{"compound": "F6 Pb1 W1", "space_group": "R-3", "method": "r²SCAN", "D(E) averaged from about 0.2 eV below to about 0.2 eV above EF [states/eV per atom]": 1.790, "elastic stiffness constant C11 [GPa]": 8.52, "elastic stiffness constant C12 [GPa]": 20.58, "elastic stiffness constant C13 [GPa]": 14.23, "elastic stiffness constant C33 [GPa]": 30.35, "elastic stiffness constant C44 [GPa]": 8.91}
{"compound": "Al2 Hf3 Li1", "space_group": "P4/mmm", "method": "vdW-DF3-opt1", "remark": "without LO-TO splitting", "top zone-centre optical mode [1/cm]": 401}
{"compound": "C1 Si9", "space_group": "Imm2", "method": "PBEsol", "D(E) averaged from about 0.2 eV below to about 0.2 eV above EF [states/eV per atom]": 0.040, "isotropic shear modulus μ (Hill approximation) [GPa]": 68.79, "modulus of elasticity (Hill average) [GPa]": 169.1, "Poisson's ratio (Voigt–Reuss–Hill average)": 0.229, "HV (empirical estimate) [GPa]": 10.39, "longitudinal sound velocity vl (polycrystalline) [km/s]": 8.875}
{"compound": "Al1 Ga1 La2", "space_group": "Pm", "method": "HSE06", "D(E) averaged from about 0.4 eV below to about 0.4 eV above EF [states/eV per atom]": 0.755, "maximum zone-centre phonon frequency ω_max of the modelled cell [1/cm]": 272.8, "mixing enthalpy with respect to Cmcm LaGa and Cmcm LaAl [meV/atom]": -4.476}